First-principles data

Within RPBE, Co substituting for Al at the Σ5 (310)[001] symmetric tilt grain boundary in NiAl with the CsCl structure (area per solute atom of 0.78 nm²) (remark: not checked against measurements) is found to have a segregation energy from a substitutional site in bulk NiAl (negative if bound) (most stable site) of -0.42 eV.